Within BEEF-vdW, CaAg2As2 (space group P-3m1) is found to have a calculated VBM–CBM gap of 0.00 eV.
Within HSE, V2W (space group I4/mmm) (on the lattice of Ta2W) is found to have a calculated VBM–CBM gap of 0.00 eV.
hafnium(IV) nitride (Hf3N4) (space group R-3m) was studied in r2SCAN+SOC, where its calculated VBM–CBM gap equals 1.46 eV. In the lab, Hf3N4 (cubic (c-Hf3N4), I-43d) shows a band gap of 1.8 eV.
MgPt6Ga (space group P4/mmm) was studied in HSE, where its calculated VBM–CBM gap equals 0.00 eV.